tetragonal Zn4Zr3Mg(101) slab (I4/mmm, No. 139) by r²SCAN → specific surface energy 1.7 J/m²
stannite Cu2HgGeTe4 (I-42m), (111) surface by r²SCAN+rVV10 → specific surface energy 0.5 J/m²
MgHgSeS (P3m1), (01-13) surface by r²SCAN+rVV10 (remark: may be polar) → specific surface energy 0.6 J/m²
TlYP2Se6 (P21), (001) surface by r²SCAN+rVV10 → specific surface energy 0.3 J/m²
cubic Ag7Pt(331) slab (Fm-3m, No. 225) by r²SCAN → specific surface energy 1.2 J/m²
tetragonal Ag2Li2Na(201) slab (P4/mmm, No. 123) by r²SCAN → specific surface energy 0.4 J/m²
orthorhombic Th4CaAs5(105) slab (Immm, No. 71) by r²SCAN → specific surface energy 0.8 J/m²
Mg4TeS3 (Pm-3m), (100) surface by r²SCAN → specific surface energy 0.2 J/m²
orthorhombic ZnGdSi3(100) slab (Cmmm, No. 65) by r²SCAN+rVV10 (remark: perhaps lowered by a distortion) → specific surface energy 0.8 J/m²
tetragonal Zn2TeSe(110) slab (P-4m2, No. 115) by r²SCAN+rVV10 → specific surface energy 0.6 J/m²
rhombohedral BeZnS2(01-18) slab (R3m, No. 160) by r²SCAN → specific surface energy 0.6 J/m²
LuBeGe (P-6m2), (10-12) surface by r²SCAN+rVV10 → specific surface energy 2.0 J/m²
tetragonal MoTi4Te4(210) slab (I4/m, No. 87) by r²SCAN+rVV10 → specific surface energy 0.5 J/m²
K2NaInF6 (Fm-3m), (111) surface by r²SCAN (remark: perhaps lowered by a distortion) → specific surface energy 0.5 J/m²
orthorhombic CuGdLiTe4(001) slab (Pmm2, No. 25) by r²SCAN → specific surface energy 0.0 J/m²
BaHgIn (Imm2), (121) surface by r²SCAN → specific surface energy 0.6 J/m²